Computed values

Co5AlCu (space group I4mm, #107)
functional: r2SCAN
near-Fermi-level density of states (DOS, window half-width ≈ 0.2 eV): 0.613 states/eV per atom
spin polarization around the Fermi energy: -51.56 %
largest local magnetic moment (spin contribution): 1.904 μB